According to DFT (LDA), a neutral yttrium interstitial (Y$_{\mathrm{i}}$) in Bi1 K2 S4 Y1 (P2/m, #10) (supercell size: 32 atoms) (remark: doubtful) has a total spin magnetic moment of the cell of 0.336 μB and a max. atomic spin moment m$_s$ of 0.134 μB.
According to r2SCAN+rVV10, Cr substituting for Ge in thortveitite-type In2Ge2O7 (C2/m) (1 in 8) has a total spin magnetic moment of the cell of 2 μB and a max. atomic spin moment m$_s$ of 1.639 μB.
At the DFT (LDA) level, germanium on the boron site (Ge$_{\mathrm{B}}$) in Al1 B1 N2 (P3m1, #156) (1-in-9 replacement) (remark: doubtful: the moment doesn't fit the electron count, so bands are partly filled on this k-mesh) shows a total spin magnetic moment of the cell of 0.781 μB and a max. atomic spin moment m$_s$ of 0.097 μB.
According to N12, lithium on the vanadium site (Li$_{\mathrm{V}}$) in alpha-V$_2$O$_5$ (1-in-8 replacement) has a total spin magnetic moment of the cell of 2 μB and a max. atomic spin moment m$_s$ of 0.909 μB.
At the DFT (r2SCAN) level, lead on the aluminum site (Pb$_{\mathrm{Al}}$) (site 2 of 2) in Al2 Te4 Zn1 (I-4, #82) (1-in-10 replacement) shows a total spin magnetic moment of the cell of 0.995 μB and a max. atomic spin moment m$_s$ of 0.118 μB.
At the BEEF-vdW level, a neutral Al vacancy (next to 10 Al and 2 Mn) in MnAl5 (P-62m) (36-atom cell) (remark: doubtful) shows a total spin magnetic moment of the cell of 2.931 μB.
At the HSEsol level, neutral chromium on the iron site (Cr$_{\mathrm{Fe}}$) in Cr2 Fe1 Ga1 N1 (P4/mmm, #123) (supercell size: 30 atoms) shows a total spin magnetic moment of the cell of 51.62 μB and a max. atomic spin moment m$_s$ of 3.033 μB.
According to DFT (r2SCAN), Cu substituting for Sn in ilmenite CdSnO3 (R-3) (1 in 8) has a total spin magnetic moment of the cell of 1 μB and a max. atomic spin moment m$_s$ of 0.583 μB.